First-principles data

| formula | symmetry | method | result |
|---|---|---|---|
| Na<sub>3</sub>IrBr<sub>6</sub> | P2<sub>1</sub>/c | r²SCAN+rVV10 | average net Bader charge per Na atom 0.88 e; average net Bader charge per Ir atom 0.73 e; average net Bader charge per Br atom -0.56 e |
| Na<sub>2</sub>PtO<sub>2</sub> | Immm | DFT-r2SCAN | average net Bader charge per Na atom 0.86 e; average net Bader charge per Pt atom 0.57 e; average net Bader charge per O atom -1.15 e |
| RbKSeO<sub>3</sub> | P-3m1 | DFT-r2SCAN | average net Bader charge per Rb atom 0.86 e; average net Bader charge per K atom 0.87 e; average net Bader charge per Se atom 1.93 e; average net Bader charge per O atom -1.22 e |
| LaMg<sub>2</sub>Bi<sub>2</sub> | P-3m1 | r²SCAN+rVV10 | average net Bader charge per La atom 1.42 e; average net Bader charge per Mg atom 1.51 e; average net Bader charge per Bi atom -2.22 e |
| NiPdZn<sub>2</sub> | P4/mmm | DFT-r2SCAN | average net Bader charge per Ni atom -0.25 e; average net Bader charge per Pd atom -0.44 e; average net Bader charge per Zn atom 0.35 e |
| CoTiNbO<sub>6</sub> | P4<sub>2</sub>nm | r²SCAN+U | average net Bader charge per Co atom 1.59 e; average net Bader charge per Ti atom 2.41 e; average net Bader charge per Nb atom 2.91 e; average net Bader charge per O atom -1.15 e |
| Tl<sub>2</sub>CuAuCl<sub>6</sub> | I4/mmm | r²SCAN+rVV10 | average net Bader charge per Tl atom 0.81 e; average net Bader charge per Cu atom 0.86 e; average net Bader charge per Au atom 0.75 e; average net Bader charge per Cl atom -0.54 e |
| ZnAl2Se4 | P-42m | DFT-r2SCAN | average net Bader charge per Zn atom 0.82 e; average net Bader charge per Al atom 2.22 e; average net Bader charge per Se atom -1.31 e |
| ScZrPSe | R3m | DFT-r2SCAN | average net Bader charge per Sc atom 1.57 e; average net Bader charge per Zr atom 1.73 e; average net Bader charge per P atom -1.95 e; average net Bader charge per Se atom -1.34 e |
| NaLi<sub>2</sub>AsSe<sub>4</sub> | I-42m | r²SCAN+rVV10 | average net Bader charge per Na atom 0.88 e; average net Bader charge per Li atom 0.88 e; average net Bader charge per As atom 0.68 e; average net Bader charge per Se atom -0.83 e |
| Ca<sub>5</sub>(PO<sub>4</sub>)<sub>3</sub>F | P6<sub>3</sub>/m | DFT-r2SCAN | average net Bader charge per Ca atom 1.66 e; average net Bader charge per P atom 3.87 e; average net Bader charge per O atom -1.59 e; average net Bader charge per F atom -0.85 e |
| Ca3Ag8 | Im-3m | DFT-r2SCAN | average net Bader charge per Ca atom 1.33 e; average net Bader charge per Ag atom -0.46 e |